Simulation summary

Compound & System & Method & Remark & Pressure coefficient of the transition level's height above the valence band (+2/+1) [meV/GPa] & Pressure coefficient of the transition level's depth below the conduction band (+2/+1) [meV/GPa] \\
\hline
rhombohedral LaAlO$_3$ & N$_\text{O}$–V$_\text{La}$ pair, global-minimum configuration found for each charge state & DFT (r2SCAN) & rough, as the host's stress is far from linear; its two charges lie on unlike sites or axes; not checked against measurements & -21 & 15 \\